Simulation summary

Si(111) surface with each topmost Si atom bonded to one H atom, etch step (*Si)SiH2F + H(g) → *Si• + SiH3F(g) (H• breaking the last Si-Si back bond), periodic slab with a lateral area of 1.15 nm² by r2SCAN+rVV10 -> zero-point correction to the adsorption energy before reaction 0.01 eV, zero-point correction to the reaction energy (from the separated reactants to the separated products) 0.18 eV
bare MgO(100), etch step SF4(g) → F (on 1 Mg) + SF3 (on 2 Mg and 1 O), with the surface's Mg-O parted (SF4 breaking its S-F bond), 1.41 nm² cell by r2SCAN+rVV10 (remark: the adsorbed state is a chemically bound adduct; the path starts from an adduct) -> zero-point correction to the adsorption energy before reaction 0.01 eV
(0001)-oriented beta-Si3N4 with surface concentrations of 6.0 NH2/nm2 and 6.0 NH/nm2, reaction N-H* + AlBr3 → N-AlBr2* + HBr (first ligand exchange), periodic cell with a 1.50 nm² cross section by r2SCAN+rVV10 -> zero-point correction to the adsorption energy before reaction 0.06 eV, zero-point correction to the reaction energy (from the separated reactants to the separated products) -0.14 eV
hydroxylated α-cristobalite SiO2(101) (single silanols, 4.9 OH/nm²), reaction O-H* + Al(NMe2)3 → O-Al(NMe2)2* + HNMe2 (first ligand exchange), periodic cell with a 1.63 nm² cross section by r2SCAN+rVV10 -> zero-point correction to the adsorption energy before reaction 0.03 eV, zero-point correction to the reaction energy (from the separated reactants to the separated products) 0.00 eV
F-terminated bixbyite Y2O3(111) (3.1 F nm⁻²), ligand transfer F* + TiCl4 → Cl* + TiFCl3, which hands Cl to a top Y atom (originally bonded to 3 O and 3 F), lateral cell area of 1.94 nm² by r2SCAN+rVV10 (remark: the reagent may bind far more strongly at the surface's O) -> zero-point correction to the adsorption energy before reaction 0.01 eV
MgF2(110), ligand transfer F* + Al(CH3)3 → CH3* + AlF(CH3)2, which hands CH3 to a top Mg atom (originally bonded to 5 F; already with 1 CH3 in place of as many F), 1.58 nm² cell by r2SCAN+rVV10 -> zero-point correction to the adsorption energy before reaction 0.03 eV
(10-14) facet of MgCl2, ligand transfer Cl* + Zn(C2H5)2 → C2H5* + ZnCl(C2H5), which hands C2H5 to a top Mg atom (originally bonded to 5 Cl), lateral cell area of 1.56 nm² by r2SCAN+rVV10 -> zero-point correction to the adsorption energy before reaction 0 eV
(100) facet of LiF, ligand transfer F* + Ga(NMe2)3 → NMe2* + GaF(NMe2)2, which hands NMe2 to a top Li atom (originally bonded to 5 F), lateral cell area of 1.18 nm² by r2SCAN+rVV10 -> zero-point correction to the adsorption energy before reaction -0.01 eV
H-terminated Ge(001)-(2×1) except at the reaction site, reaction Ga(CH3)3(g) → Ga(CH3)2* + CH3* (dissociative adsorption; Ga(CH3)2 goes to the Ge atom and CH3 to the Sn atom) at neighbouring atoms of two dimers in one row (bare Ge and bare Sn), 2.56 nm² slab cell by r2SCAN+rVV10 -> zero-point correction to the adsorption energy before reaction 0.00 eV, zero-point correction to the reaction energy (from the separated reactants to the product) 0.03 eV
(2×1)-reconstructed Ge(100) surface with each dimer atom capped by a single H, etch step (*Ge)2(*GeH)Ge• + PF5(g) → (*Ge)2(*GeH)GeF + PF4(g) (the dangling bond taking F from PF5), periodic slab with a lateral area of 1.28 nm² by r2SCAN+rVV10 (remark: a state is metallic, and so sensitive to the k-mesh) -> zero-point correction to the adsorption energy before reaction -0.02 eV
3C-SiC(001) (2×1), H-covered apart from the site, reaction C2H4(g) → C2H4* (addition to dangling bonds; one C atom bonds to each site) at the two atoms of one dimer (bare Si and bare Si), 1.52 nm² slab cell by r2SCAN+rVV10 (remark: its electronic state is in doubt; one of the step's bonds has already formed) -> zero-point correction to the adsorption energy before reaction 0.03 eV
CaF2(111), ligand transfer F* + Hhfac → hfac* + HF, which hands hfac to a top Ca atom (originally bonded to 7 F), 1.52 nm² cell by r2SCAN+rVV10 -> zero-point correction to the adsorption energy before reaction 0.03 eV, zero-point correction to the reaction energy (from the separated reactants to the separated products) -0.09 eV
clean AlN(10-10) surface, reaction Al(CH3)3(g) → Al(CH3)2* + CH3* (dissociative adsorption; Al(CH3)2 goes to the N atom and CH3 to the Al atom) at two top atoms that face each other across a trough (bare Al and bare N), 1.23 nm² slab cell by r2SCAN+rVV10 -> zero-point correction to the adsorption energy before reaction 0.02 eV, zero-point correction to the reaction energy (from the separated reactants to the product) 0.01 eV
hydroxylated monoclinic HfO2(-111), with 2.3 terminal OH, 2.3 bridging OH and 2.3 H2O per nm², reaction O-H* + Si2Cl6 → O-Si(SiCl3)Cl2* + HCl (first ligand exchange; SiCl3 = trichlorosilyl), 1.31 nm² cell by r2SCAN+rVV10 (remark: includes a rearrangement of the surface; other bonds change too) -> zero-point correction to the adsorption energy before reaction 0.03 eV
(111) facet of CdF2, ligand transfer F* + BCl3 → Cl* + BFCl2, which hands Cl to a top Cd atom (originally bonded to 7 F), lateral cell area of 1.50 nm² by r2SCAN+rVV10 -> zero-point correction to the adsorption energy before reaction 0.05 eV, zero-point correction to the reaction energy (from the separated reactants to the separated products) 0.03 eV
OH-covered wurtzite ZnO(0001) with 5.6 bridging OH groups per nm², reaction O-ZnEt* + O → O-ZnO* + Et (ligand's substitution by a radical; following O-H* + ZnEt2 → O-ZnEt* + C2H6; the grafted Zn is bonded to one O and one OH of the surface), 1.08 nm² slab cell by r2SCAN+rVV10 (remark: charge probably enters the slab's conduction band, so it's sensitive to the k-mesh and method; its electronic state is in doubt; the polar slab has an unscreened field; the surface has already gained unpaired spins) -> zero-point correction to the adsorption energy before reaction 0.02 eV
hydroxylated (001) surface of anatase TiO2, bearing 4.7 terminal OH groups per square nanometre, reaction O-TiI3* + H2O → O-TiI2(OH)* + HI (co-reactant's ligand exchange; following O-H* + TiI4 → O-TiI3* + HI; the grafted Ti is bonded to one O and one OH of the surface), 1.28 nm² slab cell by r2SCAN+rVV10 -> zero-point correction to the adsorption energy before reaction 0.11 eV, zero-point correction to the reaction energy (from the separated reactants to the separated products) -0.08 eV
bare α-MoO3(010), ligand transfer O* + PF5 → O-PF4* + F*, which hands F to a top Mo atom (originally bonded to 6 O), 1.29 nm² cell by r2SCAN+rVV10 (remark: the slab may be too thin) -> zero-point correction to the adsorption energy before reaction 0.02 eV
LaF3(0001), ligand transfer F* + GeCl4 → Cl* + GeFCl3, which hands Cl to a top La atom (originally bonded to 9 F), 1.33 nm² cell by r2SCAN+rVV10 (remark: other bonds change too) -> zero-point correction to the adsorption energy before reaction 0.03 eV, zero-point correction to the reaction energy (from the separated reactants to the separated products) 0.01 eV
otherwise H-terminated InN(0001), reaction H2(g) + Cl* → H* + HCl(g) (exchange with a surface group; the molecule's H atom bonds to the surface group's Cl atom, and the rest of the molecule stays on the surface) at a surface In atom, 3/4 ML H, with an H-terminated In neighbour, 1.30 nm² supercell by r2SCAN+rVV10 -> zero-point correction to the adsorption energy before reaction 0.07 eV, zero-point correction to the reaction energy (from the separated reactants to the separated products) 0.04 eV